Simulation summary

PBEsol run on rock salt-type AlN:Ca,Hf (12.5% Ca, 12.5% Hf, relative to all cations), zero stress, one Al36Ca6Hf6N48 special quasirandom structure (SQS) (remark: the same calculation in HSE06 missed its lab check) finished: calculated band gap (counting any defect levels) = 1.6 eV